Calculated properties

| formula | symmetry | theory | remark | mixing energy relative to TaNbO₅ and TaSbO₅ in the Pmc21 structure [meV per atom] |
|---|---|---|---|---|
| monoclinic Ta₂NbSbO₁₀ | Pm, No. 6 | PBEsol | doubtful: the cell and its end members may not have kept one structure | 62.09 |